{"formula": "orthorhombic RhCuZn6", "sg": "Pmm2", "xc": "r2SCAN", "hyperbolic bandwidth [eV]": 0.00, "mean interband ε″ (800–2500 nm)": 41}
{"formula": "monoclinic ordered ScPtGa0.5Al1.5", "sg": "Cm", "xc": "r2SCAN", "hyperbolic bandwidth [eV]": 0.00, "mean interband ε″ (800–2500 nm)": 28}
{"formula": "orthorhombic Sr3TlBi2", "sg": "Immm", "xc": "r2SCAN+rVV10", "hyperbolic bandwidth [eV]": 0.53, "mean interband ε″ (800–2500 nm)": 5.1}
{"formula": "tetragonal AgMnOSe", "sg": "P4/nmm", "xc": "r2SCAN", "hyperbolic bandwidth [eV]": 0.92, "mean interband ε″ (800–2500 nm)": 9.6}